HSEsol predicts that orthorhombic AlLi3Rb2Se4 (C222) has a volume of 24.3 Å³/atom.
DFT (r2SCAN) predicts that Ga3AsS3 (Cm) has a volume of 22.6 Å³/atom.
DFT (r2SCAN) gives Mn3Fe3GeAs2 (P-62m) a volume of 14.2 Å³/atom.
DFT (r2SCAN) gives SrLaFe2O6 (R-3) a volume of 11.7 Å³/atom.
DFT-PBE predicts that triclinic CrFeNaF6 (P1) has a volume of 13.2 Å³/atom.
r2SCAN+U predicts that CaLaMnO4 (I4mm) has a volume of 12.9 Å³/atom.
DFT-PBE gives rhombohedral BiKO3 (R-3) a volume of 17.9 Å³/atom.
DFT-PBE predicts that bialkali antimonide K2CsSb has a volume of 41.9 Å³/atom.
DFT (r2SCAN) gives monoclinic PbSrO2 (C2/c) a volume of 17.8 Å³/atom.
r2SCAN+rVV10 predicts that tetragonal BaAg2NaTe4 (I4mm) has a volume of 29.0 Å³/atom.
DFT (r2SCAN) gives tetragonal Ag2SmGe2 (I4/mmm) a volume of 20.0 Å³/atom.
DFT (r2SCAN) gives monoclinic Pt4Rh2GeSi (Cm) a volume of 14.6 Å³/atom.
DFT (r2SCAN) gives SrMn2O4 (Ama2) a volume of 11.8 Å³/atom.
DFT (r2SCAN) predicts that triclinic CoCuK3O4 (P-1) has a volume of 18.9 Å³/atom.
r2SCAN+rVV10 gives triclinic BiP6F3 (P-1) a volume of 17.5 Å³/atom.
DFT (r2SCAN) predicts that tetragonal Sr2TlCsCl6 (I4/mmm) has a volume of 29.7 Å³/atom.
DFT (r2SCAN) gives orthorhombic InZnPS (I2_12_12_1) a volume of 22.7 Å³/atom.
hybrid DFT (HSE06) gives LiCaP (Pnma) a volume of 19.0 Å³/atom.
DFT (r2SCAN) gives L21 InPd2Y a volume of 19.2 Å³/atom.
DFT (r2SCAN) gives hexagonal Co4H (P6_3/mmc) a volume of 8.9 Å³/atom.
DFT-PBE predicts that Hf2NbV6 (I41/amd) has a volume of 15.9 Å³/atom.
DFT (r2SCAN) predicts that tetragonal Mo4N3 (I4/mmm) (spin polarization neglected) has a volume of 10.9 Å³/atom.
DFT (r2SCAN) gives tetragonal Rh4KAs3 (P4/mmm) a volume of 18.9 Å³/atom.
DFT (r2SCAN) predicts that TbPd4Cd3 (P4/mmm) has a volume of 17.9 Å³/atom.